Computed values

r2SCAN predicts that a (100) film of Ta6Ru5Rh (~12 Å thick ({110} of the parent tetragonal lattice), outermost Ru replaced by Fe) (remark: doubtful) has a workfunction of 4.3 eV.

r²SCAN+D4 gives Ag3Cu (11-20) (P-6m2) (thickness t = 7.0 Å) (remark: doubtful: the cells may differ in a second way, such as a distortion that only some of them made, so their differences needn't come from the stated change) a workfunction of 4.3 eV.

LDA gives Hf2ZrTiN4 (010) (C2/m) (thickness t = 6.3 Å) a workfunction of 3.0 eV.

r²SCAN+rVV10 predicts that Co3PtNi3 (0001) (P63/m) (thickness t = 8.2 Å) has a workfunction of 5.0 eV.

r2SCAN gives ThPd2Ge2 (100) (I4/mmm) (thickness t = 6.4 Å) a workfunction of 4.2 eV.

BEEF-vdW gives the (101) surface of Ba2La4Sb3O2 (I4/mmm) (9.7 Å film) a workfunction of 2.7 eV.

BEEF-vdW gives the (010) surface of Sc2NiAs (Amm2) (9.1 Å film) a workfunction of 4.0 eV.

mBEEF predicts that MgY2 (110) (P4/mmm) (thickness t = 10.3 Å) has a workfunction of 3.3 eV.

PBEsol gives InSn3 (11-20) (P-6m2) (thickness t = 6.6 Å) a workfunction of 4.1 eV.

r²SCAN+D3(BJ) predicts that a sheet of NbSeTe (R3m) (3-layer) (remark: doubtful) has a workfunction of 5.4 eV.

HSE06 predicts that Y6Sb5Se (010) (C2/m) (thickness t = 19.2 Å) has a workfunction of 3.8 eV.

PBEsol predicts that a (100) film of ScCoC2 (about 12 Å thick, with Ir for the outermost Co) has a workfunction of 4.4 eV.

WC gives NbW8 (100) (I4/mmm) (thickness t = 19.0 Å) a workfunction of 3.8 eV.

mBEEF gives PtAg (110) (P4/nmm) (thickness t = 3.9 Å) a workfunction of 5.2 eV.

r²SCAN+SOC predicts that CrAs2 (010) (Cmc21) (thickness t = 5.7 Å) (remark: doubtful: the cells may be in different spin or electronic states, so their differences needn't come from the stated change) has a workfunction of 5.1 eV.

r²SCAN+D3(BJ) gives LaAu2GaSi (100) (P4/nmm) (thickness t = 4.3 Å) a workfunction of 4.1 eV.

r²SCAN+SOC gives Ca2Sc2Sb2P (100) (I4/mmm) (thickness t = 9.7 Å) a workfunction of 3.0 eV.

HSE06 predicts that Ag2H2F5 (010) (Immm) (thickness t = 9.6 Å) (remark: doubtful) has a workfunction of 7.9 eV.

LDA predicts that a (001) film of Sc2GaSn3 (about 8 Å thick (on the ordered crystal's own axes), with Al for the outermost Sn) has a workfunction of 3.7 eV.

rVV10 predicts that a sheet of SnGeSb4Te8 (Pm) (2-layer) (remark: doubtful) has a workfunction of 5.3 eV.

HSE06 gives the (010) surface of Sc3Zn4Al2 (C2/m) (6.5 Å film) a workfunction of 4.1 eV.

r2SCAN predicts that Ca5PdAg4 (101) (P4/mmm) (thickness t = 14.1 Å) has a workfunction of 3.2 eV.

SG4 gives ZrTiAs2 (11-20) (P-3m1) (thickness t = 7.4 Å) a workfunction of 4.1 eV.

HSE06 predicts that the (11-20) surface of FePt2 (P63/mmc) (8.6 Å film) has a workfunction of 5.1 eV.